Computed values

Formula; Space group; Case; Functional; Remark; Calculated band-gap energy [eV]; observed
TiTe3; P21/m; at 8 GPa; HSE06+D3(BJ); -; 0.0; -
intermetallic TaNi4Ga; #216; -; GGA-PBEsol; -; 0.0; -
Pb4ZnS5; I-4m2; -; PBE0; -; 1.6; -
zinc-blende BeSe; #216; biaxially strained by -1.5% in the (001) plane; GLLB-SC; -; 4.0; unstrained BeSe (adamantine, F-43m): band gap 4.3 eV (300 K)
Ba2AsTaO6; #225; -; GGA-PBEsol; -; 2.2; -
intermetallic Rh3Zn; #194; -; GGA-PBEsol; -; 0.0; -
Hf2Mo; I4/mmm; on the lattice of Nb2Mo; HSE; -; 0.0; -
Na2MgSnSe4; I-4; at 0.5 GPa; HISS; -; 3.1; -
Rb5LiSOTe; #99; -; MN12-SX; -; 1.3; -
WSi (tungsten silicide); #129; +2% uniaxial deformation along [100], cell otherwise fixed; HSE; -; 0.0; -
VFeCoGa; F-43m; +1.6% biaxial strain in the (001) plane; r²SCAN; doubtful; 0.0; -
Ba2Zn3CdO6 (barium zinc cadmium oxide); #5; -; PBEsol+D3(BJ); -; 1.2; -
La2LuAlO6; P21/c; on the lattice of La2LuScO6; HSE; -; 6.1; -
Rb2CdGeS4; #82; -; DD-RSH-CAM; -; 4.2; -
TiTa3V2N6 (titanium tantalum vanadium nitride); #155; -; HSE03; -; 0.0; -
intermetallic SrCu3Ag2; #44; -; GGA-PBEsol; -; 0.0; -